Q: What does optB86b-vdW on r2SCAN geometries give for vacancy-mediated Mn diffusion in TiB2 (#191) (on Ti's site, paired with a vacancy of Ti) (remark: the same calculation in r2SCAN missed its lab check; may not be converged with the cell's size)?
A: The Q at fixed vacancy concentration is 5.17 eV.

Task: estimate the optB86b-vdW on r2SCAN geometries result for vacancy-mediated Os diffusion in WC (#187) (on W's site, paired with a vacancy of W) (remark: the same calculation in r2SCAN missed its lab check).
Answer: Q at fixed vacancy concentration 3.87 eV

Q: What does optB86b-vdW on r2SCAN geometries give for vacancy-mediated Ag diffusion in MoP (#187) (on P's site, paired with a vacancy of P) (remark: the same calculation in r2SCAN missed its lab check)?
A: The Q at fixed vacancy concentration is 1.73 eV.

Task: estimate the RPBE on r2SCAN geometries result for vacancy-mediated Sn diffusion in NbB2 (#191) (on Nb's site, paired with a vacancy of Nb) (remark: the same calculation in r2SCAN missed its lab check).
Answer: Q at fixed vacancy concentration 4.40 eV

Q: What does r2SCAN meta-GGA give for Pd migration by the vacancy mechanism in OsAl (Pm-3m) (on Al's site, paired with a vacancy of Al) (remark: this method missed its lab check; a lower, disordered structure isn't counted; an upper bound)?
A: The Q at fixed vacancy concentration is 3.70 eV.

Task: estimate the PBEsol on r2SCAN geometries result for vacancy-mediated vanadium diffusion in RuSi (#221) (on Ru's site, paired with a vacancy of Ru) (remark: the same calculation in r2SCAN missed its lab check; an upper bound).
Answer: Q at fixed vacancy concentration 3.47 eV

Q: What does optB86b-vdW on r2SCAN geometries give for N-vacancy-assisted migration of N-site Fe in TiAlN2 (#141) (an ordered alloy) (remark: the same calculation in r2SCAN missed its lab check; a lower path may be missing)?
A: The Q at fixed vacancy concentration is 2.26 eV.

Q: What does RPBE on r2SCAN geometries give for vacancy-mediated Sb diffusion in TaN (#187) (on N's site, paired with a vacancy of N) (remark: the same calculation in r2SCAN missed its lab check; a structure wasn't relaxed in its final electronic state)?
A: The Q at fixed vacancy concentration is 3.79 eV.